[r2SCAN+rVV10] Mn1 Pd3 Te8 [C2/m]: E_form = -0.35 eV/atom
[r2SCAN+U] Al2 Cu1 O4 [I41/amd]: E_form = -2.62 eV/atom [measured: Al2 Cu1 O4 (Fd-3m): formation enthalpy -1823 kJ/mol (298 K)]
[r2SCAN+rVV10] Be1 Hg3 Te4 [P-43m], Ag interstitial: relaxation volume Ω_rel of an interstitial silver atom = 21.1 Å^3, change in total cell magnetisation on addition of one silver atom = 0.00 Bohr magnetons
[HSE06 hybrid DFT] Cu1 P1 Sr1 [P63/mmc]: magnetic moment per atom = 0.00 μB/atom